VCu3Se2S2 (Cmm2) | r²SCAN | S 3p PDOS per atom integrated over occupied states 4.7 | occupied S 3p band center relative to the valence band maximum -4.02 eV
InScLi2S4 (P2/m) | r²SCAN | Sc 3d PDOS per atom integrated over occupied states 1.6 | In 5s PDOS per atom integrated over occupied states 0.9 | occupied In 5s band center relative to the valence band maximum -6.00 eV | In 5p PDOS per atom integrated over occupied states 1.6 | S 3p PDOS per atom integrated over occupied states 4.9 | occupied S 3p band center relative to the valence band maximum -1.85 eV
Yb2GeS4 (P21/m) | r²SCAN | S 3p PDOS per atom integrated over occupied states 4.6 | occupied S 3p band center relative to the valence band maximum -4.54 eV
Ir2RhFe (I4/mmm) | r²SCAN | Fe 3d PDOS per atom integrated over occupied states 6.5 | mean energy of the filled iron 3d states measured from the Fermi level -3.43 eV | Rh 4d PDOS per atom integrated over occupied states 8.2 | mean energy of the filled rhodium 4d states measured from the Fermi level -3.33 eV | Ir 5d PDOS per atom integrated over occupied states 7.9 | mean energy of the filled iridium 5d states measured from the Fermi level -3.45 eV
ZrHfAmKO6 (Cm) | r²SCAN | K 3p PDOS per atom integrated over occupied states 5.9 | occupied K 3p band center relative to the valence band maximum -12.35 eV | Am 6d PDOS per atom integrated over occupied states 1.1 | occupied Am 6d band center relative to the valence band maximum -3.64 eV | Am 5f PDOS per atom integrated over occupied states 6.2 | occupied Am 5f band center relative to the valence band maximum -0.61 eV
CaLa2Y4 (R-3m) | r²SCAN | La 5d PDOS per atom integrated over occupied states 2.5 | mean energy of the filled lanthanum 5d states measured from the Fermi level -1.02 eV | La 4f PDOS per atom integrated over occupied states 0.1 | mean energy of the filled lanthanum 4f states measured from the Fermi level -0.67 eV | Y 4d PDOS per atom integrated over occupied states 2.0 | mean energy of the filled yttrium 4d states measured from the Fermi level -0.90 eV
Al5RuNi4 (P4/mmm) | r²SCAN | Ni 3d PDOS per atom integrated over occupied states 9.0 | mean energy of the filled nickel 3d states measured from the Fermi level -2.33 eV | Ru 4d PDOS per atom integrated over occupied states 7.7 | mean energy of the filled ruthenium 4d states measured from the Fermi level -2.45 eV | Al 3p PDOS per atom integrated over occupied states 2.3 | mean energy of the filled aluminum 3p states measured from the Fermi level -4.41 eV
C6H5K2NaO7 (dipotassium sodium citrate) (P-1) | r²SCAN+rVV10 | K 3p PDOS per atom integrated over occupied states 6.0 | occupied K 3p band center relative to the valence band maximum -11.59 eV | H 1s PDOS per atom integrated over occupied states 0.6 | occupied H 1s band center relative to the valence band maximum -5.17 eV | C 2p PDOS per atom integrated over occupied states 2.3 | occupied C 2p band center relative to the valence band maximum -5.22 eV
C14H21NO (P21) | r²SCAN+rVV10 | C 2p PDOS per atom integrated over occupied states 2.9 | occupied C 2p band center relative to the valence band maximum -5.13 eV | H 1s PDOS per atom integrated over occupied states 0.7 | occupied H 1s band center relative to the valence band maximum -5.40 eV | O 2p PDOS per atom integrated over occupied states 4.6 | occupied O 2p band center relative to the valence band maximum -3.88 eV
SrMgF4 (strontium magnesium tetrafluoride) (P21/c) | r²SCAN | F 2p PDOS per atom integrated over occupied states 5.8 | occupied F 2p band center relative to the valence band maximum -1.10 eV
SnPd8Si2 (C2/m) | r²SCAN | Pd 4d PDOS per atom integrated over occupied states 9.3 | mean energy of the filled palladium 4d states measured from the Fermi level -3.18 eV | Sn 5s PDOS per atom integrated over occupied states 1.4 | mean energy of the filled tin 5s states measured from the Fermi level -7.98 eV | Sn 5p PDOS per atom integrated over occupied states 2.6 | mean energy of the filled tin 5p states measured from the Fermi level -3.60 eV
GaIrRuFe (F-43m) | r²SCAN | Fe 3d PDOS per atom integrated over occupied states 6.4 | mean energy of the filled iron 3d states measured from the Fermi level -3.62 eV | Ru 4d PDOS per atom integrated over occupied states 7.5 | mean energy of the filled ruthenium 4d states measured from the Fermi level -2.29 eV | Ir 5d PDOS per atom integrated over occupied states 8.1 | mean energy of the filled iridium 5d states measured from the Fermi level -3.07 eV
In2Rh6C (P4/mmm) | r²SCAN | C 2p PDOS per atom integrated over occupied states 3.1 | mean energy of the filled carbon 2p states measured from the Fermi level -6.16 eV
TiFeAsO6 (P-31c) | r²SCAN+U | Fe 3d PDOS per atom integrated over occupied states 5.6 | occupied Fe 3d band center relative to the valence band maximum -6.05 eV | Ti 3d PDOS per atom integrated over occupied states 1.8 | occupied Ti 3d band center relative to the valence band maximum -3.23 eV | As 4s PDOS per atom integrated over occupied states 0.6 | occupied As 4s band center relative to the valence band maximum -9.40 eV
ScHfZrRh (P4mm) | r²SCAN | Rh 4d PDOS per atom integrated over occupied states 8.4 | mean energy of the filled rhodium 4d states measured from the Fermi level -3.13 eV
TbPr2Cs3Te6 (C2/m) | r²SCAN+rVV10 | Te 5p PDOS per atom integrated over occupied states 4.8 | occupied Te 5p band center relative to the valence band maximum -1.48 eV
AlPt4Mn3 (I4/mmm) | r²SCAN | Mn 3d PDOS per atom integrated over occupied states 5.5 | mean energy of the filled manganese 3d states measured from the Fermi level -3.19 eV | Pt 5d PDOS per atom integrated over occupied states 9.1 | mean energy of the filled platinum 5d states measured from the Fermi level -3.91 eV | Al 3p PDOS per atom integrated over occupied states 2.4 | mean energy of the filled aluminum 3p states measured from the Fermi level -4.71 eV
PuCsSF2 (Cmcm) | r²SCAN | S 3p PDOS per atom integrated over occupied states 4.6 | mean energy of the filled sulfur 3p states measured from the Fermi level -3.30 eV | F 2p PDOS per atom integrated over occupied states 5.6 | mean energy of the filled fluorine 2p states measured from the Fermi level -5.61 eV
FeLa4Ge (P-1) | r²SCAN | Ge 4s PDOS per atom integrated over occupied states 1.4 | mean energy of the filled germanium 4s states measured from the Fermi level -7.91 eV | Ge 4p PDOS per atom integrated over occupied states 2.9 | mean energy of the filled germanium 4p states measured from the Fermi level -1.78 eV
PaRbCs2S4 (P2/m) | r²SCAN+rVV10 | Cs 5p PDOS per atom integrated over occupied states 6.0 | occupied Cs 5p band center relative to the valence band maximum -8.27 eV | Rb 4p PDOS per atom integrated over occupied states 6.0 | occupied Rb 4p band center relative to the valence band maximum -9.69 eV | Pa 6d PDOS per atom integrated over occupied states 2.7 | Pa 5f PDOS per atom integrated over occupied states 1.7
Ga5Ru3Sc2 (C2/c) | r²SCAN | Sc 3d PDOS per atom integrated over occupied states 1.8 | mean energy of the filled scandium 3d states measured from the Fermi level -1.96 eV | Ru 4d PDOS per atom integrated over occupied states 7.5 | mean energy of the filled ruthenium 4d states measured from the Fermi level -2.16 eV | Ga 4s PDOS per atom integrated over occupied states 1.1 | mean energy of the filled gallium 4s states measured from the Fermi level -6.86 eV
La8AuAl2 (C2/m) | r²SCAN | Al 3p PDOS per atom integrated over occupied states 2.1 | mean energy of the filled aluminum 3p states measured from the Fermi level -1.40 eV
CuCs4O2 (C2/m) | r²SCAN+rVV10 | Cs 5p PDOS per atom integrated over occupied states 5.9 | mean energy of the filled cesium 5p states measured from the Fermi level -10.37 eV | Cu 3d PDOS per atom integrated over occupied states 9.5 | mean energy of the filled copper 3d states measured from the Fermi level -2.83 eV | O 2p PDOS per atom integrated over occupied states 5.3 | mean energy of the filled oxygen 2p states measured from the Fermi level -3.23 eV
Cr8Co (I4/mmm) | r²SCAN | Cr 3d PDOS per atom integrated over occupied states 5.1 | mean energy of the filled chromium 3d states measured from the Fermi level -2.32 eV | Co 3d PDOS per atom integrated over occupied states 7.8 | mean energy of the filled cobalt 3d states measured from the Fermi level -2.14 eV
Ba2NiPo3O12 (R-3m) | r²SCAN | O 2p PDOS per atom integrated over occupied states 4.9 | mean energy of the filled oxygen 2p states measured from the Fermi level -3.42 eV
GaRu5Y6 (Immm) | r²SCAN | Y 4d PDOS per atom integrated over occupied states 2.0 | mean energy of the filled yttrium 4d states measured from the Fermi level -1.88 eV | Ru 4d PDOS per atom integrated over occupied states 7.5 | mean energy of the filled ruthenium 4d states measured from the Fermi level -1.54 eV | Ga 4s PDOS per atom integrated over occupied states 1.2 | mean energy of the filled gallium 4s states measured from the Fermi level -6.46 eV
CaAg4Sn12 (Im-3) | r²SCAN | Ag 4d PDOS per atom integrated over occupied states 9.7 | mean energy of the filled silver 4d states measured from the Fermi level -5.66 eV | Sn 5s PDOS per atom integrated over occupied states 1.6 | mean energy of the filled tin 5s states measured from the Fermi level -7.06 eV | Sn 5p PDOS per atom integrated over occupied states 2.6 | mean energy of the filled tin 5p states measured from the Fermi level -2.73 eV
Pt8MoV2 (C2/m) | r²SCAN | V 3d PDOS per atom integrated over occupied states 3.8 | mean energy of the filled vanadium 3d states measured from the Fermi level -2.21 eV | Mo 4d PDOS per atom integrated over occupied states 5.1 | mean energy of the filled molybdenum 4d states measured from the Fermi level -3.37 eV | Pt 5d PDOS per atom integrated over occupied states 8.9 | mean energy of the filled platinum 5d states measured from the Fermi level -3.91 eV
HgRu4Sc5 (P4/mmm) | r²SCAN | Sc 3d PDOS per atom integrated over occupied states 1.8 | mean energy of the filled scandium 3d states measured from the Fermi level -1.85 eV | Ru 4d PDOS per atom integrated over occupied states 7.6 | mean energy of the filled ruthenium 4d states measured from the Fermi level -1.80 eV | Hg 5d PDOS per atom integrated over occupied states 9.9 | mean energy of the filled mercury 5d states measured from the Fermi level -7.86 eV
Pb3Br5Cl (C2/m) | r²SCAN+rVV10 | Pb 6s PDOS per atom integrated over occupied states 2.0 | occupied Pb 6s band center relative to the valence band maximum -6.47 eV | Pb 6p PDOS per atom integrated over occupied states 1.3 | Br 4p PDOS per atom integrated over occupied states 5.4 | occupied Br 4p band center relative to the valence band maximum -1.66 eV | Cl 3p PDOS per atom integrated over occupied states 5.5
Zr3BTe (Cmcm) | r²SCAN | Zr 4d PDOS per atom integrated over occupied states 3.1 | mean energy of the filled zirconium 4d states measured from the Fermi level -2.05 eV | B 2p PDOS per atom integrated over occupied states 2.6 | mean energy of the filled boron 2p states measured from the Fermi level -2.07 eV | Te 5s PDOS per atom integrated over occupied states 1.6 | mean energy of the filled tellurium 5s states measured from the Fermi level -12.98 eV
C13H11NO3S (P-1) | r²SCAN+rVV10 | N 2p PDOS per atom integrated over occupied states 1.9 | occupied N 2p band center relative to the valence band maximum -8.23 eV | S 3p PDOS per atom integrated over occupied states 3.8 | occupied S 3p band center relative to the valence band maximum -2.84 eV